Compound & Symmetry & System & Theory & Result \\
\hline
Fe$_{5}$Hf & F$\bar{4}$3m & +2% (001) biaxial strain, out-of-plane dimension fixed & GGA-PBEsol & ⟨d$_{NN}$⟩ 2.510 Å; smallest first-neighbour distance of hafnium 2.789 Å; largest Hf–ligand distance in the first coordination shell 2.935 Å \\
Ag$_{2}$AuPt & R$\bar{3}$m & uniaxial strain ε = -1.2% along [0001] & PET-MAD-S 1.6 (machine-learned potential) & average volume per atom 16.7 A^3/atom \\
Ti2PdAuGa4 & Amm2 & - & r²SCAN & average volume per atom 16.1 A^3/atom \\
RuY & Pm$\bar{3}$m & - & HSE & DOS near E$_{F}$ (about ±0.2 eV) 0.488 states/eV per atom; Fermi-surface average of v$_{F}$ 9.156 10⁵ m/s \\
Ta$_{2}$La$_{3}$Y$_{3}$O$_{14}$ & C2 & - & MACE-MPA-0 (machine-learned potential) & G$_{Hill}$ 70.68 GPa; polycrystalline Young's modulus (Hill) 178.3 GPa; Poisson's ratio (Voigt–Reuss–Hill average) 0.261; longitudinal sound speed in the polycrystalline material 5.773 km s⁻¹; transverse elastic wave velocity in the polycrystal 3.281 km s⁻¹; Debye characteristic temperature from elastic data 444.4 K \\
Pd3CoPtNi5 & Pm & -1.5% biaxial strain in the (001) plane & SevenNet-l3i5 (machine-learned potential) & average volume per atom 12.7 A^3/atom \\
Al$_{2}$ZnCu$_{3}$ & Imma & - & GGA-PBEsol & DOS near E$_{F}$ (about ±0.4 eV) 0.195 states/eV per atom; ΔE (vs. Immm phase) 0.17 meV per atom \\
Zn$_{4}$Hg$_{3}$CdSe$_{8}$ & P3m1 & - & SevenNet-0 (machine-learned potential) & bulk modulus K 48 GPa \\